{"formula": "substitutional titanium impurity at the Σ5 (210)[001] symmetric tilt grain boundary in face-centered cubic copper", "case": "Ti boundary coverage Γ = 1/(0.14 nm²), extension normal to the boundary at 0 K with the in-plane lattice clamped, bicrystal with 30 sites, least width 3.6 Å and 12 Å between adjacent boundaries, its length with clean boundaries defining zero strain", "xc": "DFT-r2SCAN", "distance between the Cu-Ti neighbours that the load stretches most (at the highest stress) [Å]": 3.92, "radius of the largest void at peak stress, measured to the nearest nucleus [angstrom]": 2.3, "maximum transverse slip between neighbouring atoms at the ideal strength point [angstrom]": 0.9}